First-principles data

Compound & Symmetry & Case & Method & Specific surface energy [J/m^2] \\
\hline
Ag18ZnN6Se5O18 & P1 & (100) slab & r²SCAN & 0.45 \\